Calculated properties

a-Al2O3 (7.2 OH/nm²), reaction [C2H5O]* + Mo(CO)6 → [C2H5O]Mo(CO)5* + CO at a full inhibitor layer of ethanol (bound by EtOH + OH* → C2H5O* + H2O; 5.4 per nm²), at a gas pressure of 10 Pa, in a 1.11 nm² simulation cell by transition-state theory on HSE06-D3(BJ)//r2SCAN+rVV10 (remark: not checked against measurements; one patch of a glass that a learned potential made; the slab has a lower form; with estimated vibrations) -> Arrhenius activation energy at 250 °C, relative to the adsorbed state 1.83 eV, log10 of the first-order rate constant for reaction of the adsorbed species, in s⁻¹, at 250 °C -5.3, log10(k_rev/s⁻¹) at 250 °C 12.5, log10 of the reactive uptake coefficient at 250 °C -17.1
clean (110) facet of W, reaction Hf(NMe2)4 → C8H23HfN4* + H* (by C-H scission; Hf(NMe2)4 = tetrakis(dimethylamido)hafnium) at a full inhibitor layer of thiophene (bound by thiophene → C4H4S*; 2.7 per nm²), less one molecule per cell,, at a gas pressure of 10 Pa, in a 1.48 nm² simulation cell by transition-state theory on optB88-vdW//r2SCAN+rVV10 (remark: not checked against measurements; with estimated vibrations) -> Arrhenius activation energy at 250 °C, relative to the adsorbed state 0.53 eV, log10 of the first-order rate constant for reaction of the adsorbed species, in s⁻¹, at 250 °C 3.4, log10(k_rev/s⁻¹) at 250 °C 3.7, log10 of the reactive uptake coefficient at 250 °C -5.5